Calculated properties

r2SCAN+rVV10 run on amorphous Si0.7Al0.2Ca0.1OxNy (N/(N+O) = 0.42) (remark: a learned potential made the glass) finished: volumetric mass density = 2.818 g cm⁻³, E-modulus = 143.920 GPa, average coordination number of the cations = 4.250, mean bond length ⟨d⟩ = 1.825 angstrom, formation energy per atom (E_form) = -2.204 eV per atom
r2SCAN+rVV10 run on amorphous Ge29Sb38Se33 (remark: a learned potential made the glass; its conductivities tend to be high) finished: Cahill-Pohl lower limit to the thermal conductivity at room temperature = 0.32 W/(m·K), Cahill–Pohl κ_min in the high-temperature limit = 0.33 W/(m·K), longitudinal sound velocity = 2.65 km/s, transverse sound velocity = 1.48 km/s
r2SCAN+rVV10 run on amorphous S28Se39Si18Te15 (remark: a learned potential made the glass; its conductivities tend to be high) finished: Cahill-Pohl lower limit to the thermal conductivity at room temperature = 0.27 W/(m·K), Cahill–Pohl κ_min in the high-temperature limit = 0.27 W/(m·K), longitudinal sound velocity = 2.28 km/s, transverse sound velocity = 1.20 km/s
r2SCAN with HSE06's shift run on amorphous Zn0.42Sn0.37In0.21O1.475 (remark: a learned potential made the glass) finished: index of refraction (n) for 633 nm light = 2.096